First-principles data

Compound	Space group	Case	Method	Remark	Result
aqueous cleavage of the Si-N bond of Si(OSi(OH)3)(OH)2-NHSiH3 (a cluster model of nitride with silica on it) by HF	-	3 additional explicit water molecules, 1 M etchant, associative mechanism	ωB97M-V/C-PCM//B3LYP-D4	this method missed its lab check; ωB97M-V's Si-N barriers are far below those from measured etch rates	Gibbs energy barrier at 25 °C (largest rise from the reactants or any minimum reached first) 36.8 kJ/mol; log10 of the Eyring rate per bond in s⁻¹ (25 °C, 1 mol/L of etchant) 6.3
a-SiO2 slab with 4.1 surface OH per nm²	-	HfCl4 adsorbed on a full inhibitor layer of butyltrihydroxysilane (bound by Si(nBu)(OH)3 + H* → SiC4H11O2* + H2O; 2.8 per nm²), 1.45 nm² supercell	transition-state theory on ωB97M-V//r²SCAN+rVV10	not checked against measurements; one patch of a glass that a learned potential made; the slab has a lower form; with estimated vibrations	Arrhenius activation energy of molecular desorption (250 °C) 1.84 eV; log10 of the rate constant of molecular desorption in s⁻¹ (150 °C) -4.5; log10 of the rate constant of molecular desorption in s⁻¹ (250 °C) -0.3; log10 of the rate constant of molecular desorption in s⁻¹ (350 °C) 2.5
fluorinated α-Al2O3(0001) with 15.3 F/nm²	-	reaction Al(HCOO)2* + F* → Al vacancy + AlF(HCOO)2(g) at a top Al atom (originally bonded to 3 O and 3 F), 1.37 nm² surface cell	r²SCAN+rVV10	not checked against measurements	desorption energy of the etch product 3.31 eV
the gas-phase dissociative ionization e⁻ + Ge(OAc)2 → Ge(OAc) + OAc⁺ (rearranged) + 2 e⁻	-	-	ωB97M-V//ωB97X-D3(BJ)	not checked against measurements	thermochemical threshold energy at 0 K 11.86 eV
bare TiN(100)	-	reaction [C2H5O]* + Mo(PhEt)2 → [C2H5O]Mo(PhEt)* + PhEt (Mo(PhEt)2 = bis(ethylbenzene)molybdenum) at a full inhibitor layer of ethanol (bound by EtOH → C2H5O* + ½ H2; 6.7 per nm²), 1.78 nm² cell	r²SCAN+rVV10	not checked against measurements; a spectator ligand has slipped on or left its metal; other bonds change too	reaction energy (from the separated reactants to the adsorbed products) 0.84 eV; reaction energy (from the separated reactants to the separated products) 1.32 eV
gaseous Si(SiH3)F3	-	name: trifluoro(silyl)silane	binary-encounter-Bethe (BEB) theory on Hartree-Fock orbitals with an ωB97M-V threshold	not checked against measurements	total electron-impact ionization cross section at 100 eV 8.58 Å²; total electron-impact ionization cross section at 200 eV 7.31 Å²; total electron-impact ionization cross section at 500 eV 4.57 Å²; total electron-impact ionization cross section at 1000 eV 2.85 Å²
SiH3 adsorbed on W(110)	-	-	optB88-vdW//rev-vdW-DF2	the same calculation in rev-vdW-DF2 missed its lab check	formation energy (against SiH4(g) and H2(g)) -2.13 eV
gas-phase ion-pair formation e⁻ + S(OH)(OiPr) → S(OiPr)⁺ + OH⁻ + e⁻	-	-	r²SCAN-D4//ωB97X-D3(BJ)	not checked against measurements	thermochemical threshold energy at 0 K 9.60 eV
amorphous multicomponent oxide with In, Ga and Zn cations in a mole ratio of 10:1:1	-	O atom (bonded to 3 In and 1 Ga; 3.38 Å from the defect) at interstitial H (charge -1; as a hydroxyl; nearest metals In at 2.6 Å, Ga at 2.7 Å, In at 2.7 Å, In at 3.1 Å and Zn at 3.2 Å)	LAK on r²SCAN geometries	such values missed their lab check; a learned potential made the glass; metals trap two of the electrons, and in HSE06 such forms are almost never as stable as charge +1; includes a lasting rearrangement of the glass; the sign means little, as η is near 1	quadrupole coupling C_Q of ¹⁷O -2.06 MHz
amorphous InGaZnO4 with a low mass density of 5.53 g cm⁻³	-	In atom (bonded to 5 O; to 6 O without the defect; 2.47 Å from the defect) at an O vacancy (charge 0; the missing O was bonded to 2 In and 1 Ga; nearest metals In at 1.5 Å, Ga at 1.7 Å, In at 2.5 Å, Zn at 3.2 Å and In at 3.5 Å)	LAK on r²SCAN geometries	such values missed their lab check, which had only other elements; a learned potential made the glass	quadrupole coupling C_Q of ¹¹⁵In 170 MHz
Al2O3 on Ga-terminated GaAs(001)	-	mean line of the regular O atoms inside the amorphous Al2O3 in a stack	PBEsol on HSE06 geometries	one small model of the interface	standard deviation over atoms of the initial-state O 1s shift 0.45 eV
monoclinic HfO2	P21/c	Zr on Hf's site next to a vacancy of O, on the O site with 4 Hf neighbours at a mean 2.20 Å, net spin 1 μB at charge +1 and 0 μB at charge 0, in a metastable form at charge +1	r2SCAN	this method missed its lab check	transition level above valence band (+1/0) 2.91 eV; transition level below conduction band (+1/0) 1.68 eV
the aqueous equilibrium [Ni(C4H4O6)(H2O)5] ⇌ [Ni(C4H3O6)(H2O)3]⁻ + 2 H2O + H⁺	-	ligand, in any protonation state: L-tartrate	LC-ωPBE-D3(BJ)/SMD//B3LYP-D4 with no outer waters and a literature proton hydration energy	the same calculation in ωB97M-V/SMD missed its lab check; the method's mean absolute error on like measurements is 4.1 log units	pKa at 25 °C 10.1
Mo3B2	P4/mbm	-	r²SCAN + SOC	not checked against measurements	electron-phonon coupling constant λ 0.670; transport electron-phonon coupling constant λ_tr (along a) 0.667; transport electron-phonon coupling constant λ_tr (along c) 0.698; logarithmic average phonon energy ω_log 26.5 meV
amorphous In-Zn mixed oxide with a molar In-to-Zn ratio of 1:1	-	H atom (neighbours Zn at 1.71 Å (which has 3 O), Zn at 1.74 Å (4 O), In at 2.35 Å (3 O); nearest O at 2.82 and 2.83 Å) at an O vacancy holding one H (charge -1; as H on metal; the missing O was bonded to 1 In and 3 Zn; nearest metals Zn at 1.8 Å, Zn at 2.1 Å, In at 2.2 Å, Zn at 2.4 Å and Zn at 3.3 Å)	r2SCAN	such values missed their lab check, which had only other elements; a learned potential made the glass; it may ionize in a larger cell; metals trap two of the electrons, and in HSE06 such forms are almost never as stable as charge +1	quadrupole coupling C_Q of ²H 0.044 MHz; field-gradient asymmetry η 0.77
gas-phase dissociation SnH3(NEt2)⁻ → SnH3⁻ + NEt2	-	-	ωB97M-V//ωB97X-D3(BJ)	not checked against measurements; the ion is at best metastable	dissociation energy at 0 K 0.42 eV
[Hg(NH3)(H2O)5]2+ cation in aqueous media	-	geometry: distorted octahedral, multiplicity: 1	B3LYP-D4/C-PCM with no outer waters	-	bond length from Hg to ammonia 2.180 Å; shortest bond length from Hg to water 2.286 Å; longest bond length from Hg to water 2.575 Å
Zn substituting for Ru at the Σ5 (310)[001] symmetric tilt grain boundary in RuAl with the CsCl structure	-	one segregated atom for every 0.84 nm² of boundary	r2SCAN	not checked against measurements	segregation energy from a substitutional site in bulk RuAl (negative if bound) (most stable site) -0.52 eV
polar orthorhombic (Pca21) ZrO2 with Sc on 12.5% of the cation sites and F on 6.25% of the anion sites	-	unstressed, disorder represented by a single Zr28Sc4O60F4 quasirandom cell	LDA	not checked against measurements	lattice constant a 5.202 Å; lattice constant b 5.010 Å; lattice constant c 5.038 Å
rutile TiO2 with 1 Be for Ti and 2 Ta for Ti in 16 formula units	-	lowest arrangement found, stress-free, space group Cm, the ideal rutile cell's axes a ≤ b	LDA	not checked against measurements; the rutile cell is partly reconstructed; the rutile cell can't hold a distortion that may lower it; the cell is polar, so this may be a frozen ferroelectric's response; undoped rutile TiO2 comes out much too soft; includes local shifts around the defects	ionic polarization from formal charges 14.5 μC/cm²
Pd2PbBi	Cm	r2SCAN-optimized geometry with lattice parameters c < a < b	LAK + Boltzmann transport with a constant relaxation time	the same calculation in r2SCAN missed its lab check on Hall coefficients for a constant mean free path; the mean Hall coefficient's sign depends on the scattering that is assumed	ordinary weak-field Hall coefficient at 295 K (negative if electron-like) (averaged over directions) -0.755 ×10⁻¹⁰ m³/C
gas-phase DI process e⁻ + Al(SiCl3)Cl2 → 2e⁻ + AlCl2⁺ + SiCl3	-	-	ωB97M-V//ωB97X-D3(BJ)	not checked against measurements	thermochemical threshold energy at 0 K 10.79 eV
a regular Si-O bond near the interface of SiO2 on Si0.75Ge0.25(001) strained to Si	-	0.6 Å into the Si0.75Ge0.25 from interface 1, total charge 0, reaction: Si-O + H2O → Si-OH + H-O	r²SCAN+rVV10 + transition-state theory with a kT/h prefactor	one path at one site in one model; not checked against measurements	log10 of the zero-point-corrected forward rate per second (at 125 °C) -6.0; log10 of the zero-point-corrected forward rate per second (at 400 °C) 2.0
phosphosilicate glass (P/Si molar ratio 0.125, simulated as Si32P4O74)	-	reaction P=O + H2O → P(OH)-OH of one molecule with one P=O bond, at one 1.45 Å bond picked as typical, with the attacked P bonded to O at 1.45, O at 1.55, O at 1.55 and O at 1.59 Å, and the double bond's O to 1 P, in the product	r²SCAN+rVV10	the glass is a bond-switching model	distance from the attacked P to the double bond's O 1.56 Å; distance from the attacked P to the molecule's O 1.69 Å; distance from the molecule's O to the transferred H 2.17 Å; distance from the double bond's O to the transferred H 0.98 Å
atomic Si adsorbed on Si-terminated IrSi(011) (axes b < a < c)	-	-	r²SCAN+rVV10//rev-vdW-DF2	the same calculation in rev-vdW-DF2 missed its lab check	formation energy (against SiH4(g) and H2(g)) -0.67 eV
face-centered cubic rhodium	-	O_i, most stable configuration on the diffusion path	r2SCAN	the same calculation in PBEsol missed its lab check	relaxation volume 11.8 Å³
fragmentation of adsorbed Al(C2H5)Cl2 into AlCl2 and C2H5 adspecies on Al-terminated Al3Ta(110)	-	-	optB88-vdW//rev-vdW-DF2	the same calculation in rev-vdW-DF2 missed its lab check; the saddle is mainly another motion than the bond's breaking	activation barrier from the adsorbed reactant 0.67 eV; energy of the transition state relative to the gas-phase reactant -1.40 eV
vitreous CaMgSi2O6	-	reaction Ca-O + H2O → Ca-OH + H-O of one molecule with one Ca-O bond, minimum encountered when sampling such bonds	rev-vdW-DF2 on r²SCAN+rVV10 geometries	the same calculation in r2SCAN+rVV10 missed its lab check on reaction energies; a learned potential made the glass; the search is unsure in glasses with a metal	reaction energy (from the free gas and the empty glass, negative if favourable) -0.92 eV
isolated Pd atom on free-standing Stone-Wales-defected graphene	-	TS for passing through the sheet	r²SCAN+rVV10	the highest hop lies on one face, not in the crossing	distance from the sheet's mid-plane 1.49 Å; Bader charge of Pd 0.39 e; Hirshfeld moment of Pd 0.27 μB; net spin moment 2 μB; shortest Pd-C distance 1.93 Å; deformation energy of the sheet 7.09 eV
dissociative electron capture by gaseous NiFCl to give NiF + Cl⁻	-	-	CCSD(T)//ωB97X-D3(BJ)	not checked against measurements	thermochemical threshold energy at 0 K 0.67 eV
missing O atom with H added, near the boundary of amorphous SiO2 on amorphous InGaZnO4	-	d_int = 0.7 Å (in a-InGaZnO4, from interface #2)	HSE06	one site in one model	net spin moment (charge state +1) 0.00 μB; length of the H atom's shortest bond, to Si (charge state +1) 1.606 Å; intrinsic atomic orbital (IAO) charge of the H atom (charge state +1) -0.25 e
P42/nmc-phase HfO2 whose cation sites are 6.25% Er and whose O sites are 1.56% vacant, the vacancies compensating the dopant	-	unstressed, disorder represented by a single Hf30Er2O63 quasirandom cell	r²SCAN+rVV10	this method missed its lab check; linear only in small fields; functionals disagree widely	mean static permittivity (at fixed strain) 57.3; lowest principal static permittivity (at fixed strain) 19.8; middle principal static permittivity (at fixed strain) 73.6; highest principal static permittivity (at fixed strain) 78.5